Computed values

SevenNet-l3i5+D3(BJ) (machine-learned potential) run on Al₃InO₆ in R3 finished: elastic stiffness coefficient c44 = 101.3 GPa, polycrystalline Poisson's ratio ν (Hill average) = 0.275, polycrystalline P-wave velocity = 8.386 km/s, S-wave velocity of the polycrystalline material = 4.675 km/s, elastic-constant Debye temperature TD = 730.5 K
HSEsol run on BiKF₄ in Cmmm finished: calculated direct gap Eg,dir = 5.242 eV
PBE run on 18H-SiC in P3m1, +2% biaxial strain in the (11-20) plane finished: calculated VBM–CBM gap = 1.78 eV [expt.: unstrained SiC (α, P63mc): band gap 3.1 eV (0 K)]
r2SCAN run on TaHfRu₄Si₄ in P4/mmm, same cell size and shape as Ru₄HfZrSi₄ finished: average DOS within approximately ±0.2 eV of the Fermi level = 0.459 states/eV per atom